DFT results

At the r²SCAN level, ordered Hf0.25Ti0.75Si [Pmc2_1] shows an a-axis length of 7.327 Å, a lattice parameter b of 5.061 Å, a unit-cell parameter c of 6.622 Å, a density of 5.876 g cm⁻³, an average nearest-neighbour interatomic distance of 2.492 Å and a minimum distance between any two atoms of 2.381 Å.